Within r2SCAN, Y3Zn2In9 in Immm is found to have an electrons per atom (filled shells, In 5p) of 2.2 and a band centre from the Fermi level (filled shells, In 5p) of -3.48 eV.
CaLuNi2Al4 in Amm2 was studied in r2SCAN, where its electrons per atom (filled shells, Al 3p) equals 2.4 and its band centre from the Fermi level (filled shells, Al 3p) equals -2.90 eV.
Within r2SCAN, CuCd2F8 in C2/m is found to have an electrons per atom (filled shells, Cu 3d) of 8.6, a band centre from the valence band top (filled shells, Cu 3d) of -4.15 eV, an electrons per atom (filled shells, Cd 4d) of 9.9, a band centre from the valence band top (filled shells, Cd 4d) of -4.85 eV, an electrons per atom (filled shells, F 2p) of 5.6 and a band centre from the valence band top (filled shells, F 2p) of -2.09 eV.
Ti8FeAu3 in P4/mmm was studied in r2SCAN, where its electrons per atom (filled shells, Ti 3d) equals 2.9, its band centre from the Fermi level (filled shells, Ti 3d) equals -1.40 eV, its electrons per atom (filled shells, Fe 3d) equals 7.0, its band centre from the Fermi level (filled shells, Fe 3d) equals -1.79 eV, its electrons per atom (filled shells, Au 5d) equals 9.6 and its band centre from the Fermi level (filled shells, Au 5d) equals -5.37 eV.
CaRh6SiAs3 in P-6m2 was studied in r2SCAN, where its electrons per atom (filled shells, Rh 4d) equals 8.3, its band centre from the Fermi level (filled shells, Rh 4d) equals -2.98 eV, its electrons per atom (filled shells, Si 3p) equals 2.7, its band centre from the Fermi level (filled shells, Si 3p) equals -4.81 eV, its electrons per atom (filled shells, As 4s) equals 1.6 and its band centre from the Fermi level (filled shells, As 4s) equals -12.28 eV.
Zn2TaN3 in Cmc2_1 was studied in r2SCAN, where its electrons per atom (filled shells, Zn 3d) equals 10, its band centre from the valence band top (filled shells, Zn 3d) equals -5.37 eV, its electrons per atom (filled shells, Ta 5d) equals 2.8, its band centre from the valence band top (filled shells, Ta 5d) equals -3.39 eV, its electrons per atom (filled shells, N 2p) equals 4.5 and its band centre from the valence band top (filled shells, N 2p) equals -2.71 eV.
Within r2SCAN+rVV10, CsCdAlSb2 in Cmme is found to have an electrons per atom (filled shells, Cs 5p) of 6.0, a band centre from the valence band top (filled shells, Cs 5p) of -9.40 eV, an electrons per atom (filled shells, Cd 4d) of 10, a band centre from the valence band top (filled shells, Cd 4d) of -9.11 eV, an electrons per atom (filled shells, Al 3p) of 2.0 and an electrons per atom (filled shells, Sb 5s) of 1.7.
Ti2InN in R-3m was studied in r2SCAN, where its electrons per atom (filled shells, N 2p) equals 4.1 and its band centre from the Fermi level (filled shells, N 2p) equals -5.66 eV.
Ba2MgPt4Ge3 in P-4m2 was studied in r2SCAN, where its electrons per atom (filled shells, Ge 4p) equals 3.1 and its band centre from the Fermi level (filled shells, Ge 4p) equals -3.44 eV.
Within r2SCAN, Y3Au3Zn8 in C2/m is found to have an electrons per atom (filled shells, Y 4d) of 2.6, a band centre from the Fermi level (filled shells, Y 4d) of -2.37 eV, an electrons per atom (filled shells, Au 5d) of 9.7, a band centre from the Fermi level (filled shells, Au 5d) of -5.13 eV, an electrons per atom (filled shells, Zn 3d) of 10 and a band centre from the Fermi level (filled shells, Zn 3d) of -7.54 eV.
Nd3Pt7Sb4 in C2/m was studied in r2SCAN, where its electrons per atom (filled shells, Sb 5p) equals 3.4 and its band centre from the Fermi level (filled shells, Sb 5p) equals -4.05 eV.
Ta5Nb6W in Immm was studied in r2SCAN, where its electrons per atom (filled shells, Ta 5d) equals 3.9, its band centre from the Fermi level (filled shells, Ta 5d) equals -1.66 eV, its electrons per atom (filled shells, Nb 4d) equals 4.3, its band centre from the Fermi level (filled shells, Nb 4d) equals -1.77 eV, its electrons per atom (filled shells, W 5d) equals 4.9 and its band centre from the Fermi level (filled shells, W 5d) equals -1.88 eV.